{"formula": "antipolar orthorhombic (Pbca) Hf0.5Zr0.5O2 with Y on 12.5% of the cation sites and W on 6.25% of the cation sites", "case": "stress-free, one quasi-random Hf13Zr13Y4W2O64 cell", "xc": "PBEsol", "remark": "not checked against measurements", "calculated band gap (counting any defect levels) [eV]": 2.4}